triclinic ZnAl₂Te₂Se₂ [#1] by r2SCAN+rVV10 shifted to the HSE06 gap -> refractive index at long wavelengths 2.58, electronic permittivity 6.64, refractive index at 589 nm 2.77, birefringence at long wavelengths 0.043, birefringence at 589 nm 0.069, Abbe number 10
rhombohedral Li₄Sn₃Se₈ [#166] by r2SCAN shifted to the HSE06 gap -> refractive index at long wavelengths 2.69, electronic permittivity 7.25, refractive index at 589 nm 2.95, birefringence at long wavelengths 0.188, birefringence at 589 nm 0.186, onset of direct absorption at 1 per μm 1.49 eV
α-ZrP (Zr(HPO₄)₂·H₂O) by r2SCAN+rVV10 shifted to the HSE06 gap -> refractive index at long wavelengths 1.63, electronic permittivity 2.67, refractive index at 589 nm 1.65, birefringence at long wavelengths 0.027, birefringence at 589 nm 0.029, Abbe number 58
triclinic C₁₁H₉F₃N₂O₃ [#2] by r2SCAN+rVV10 shifted to the HSE06 gap -> refractive index at long wavelengths 1.70, electronic permittivity 2.89, refractive index at 589 nm 1.75, birefringence at long wavelengths 0.293, birefringence at 589 nm 0.356, Abbe number 18
cubic GdInF₆ [#225] by r2SCAN shifted to the HSE06 gap -> refractive index at long wavelengths 1.38, electronic permittivity 1.91, refractive index at 589 nm 1.39, Abbe number 88, onset of direct absorption at 1 per μm 8.25 eV, calculated onset above band gap 0.30 eV
trigonal AgWAsO₆ [#163] by r2SCAN shifted to the HSE06 gap -> refractive index at long wavelengths 2.23, electronic permittivity 4.96, refractive index at 589 nm 2.38, birefringence at long wavelengths 0.151, birefringence at 589 nm 0.162, onset of direct absorption at 1 per μm 1.80 eV
triclinic FeGa₂Se₃S [#1] by r2SCAN shifted to the HSE06 gap -> refractive index at long wavelengths 2.37, electronic permittivity 5.60, refractive index at 589 nm 2.48, birefringence at long wavelengths 0.036, birefringence at 589 nm 0.041, Abbe number 14
CdSnP14 [Pnma] by r2SCAN shifted to the HSE06 gap -> refractive index at long wavelengths 3.04, electronic permittivity 9.23, refractive index at 589 nm 3.46, birefringence at long wavelengths 0.347, birefringence at 589 nm 0.514, onset of direct absorption at 1 per μm 2.30 eV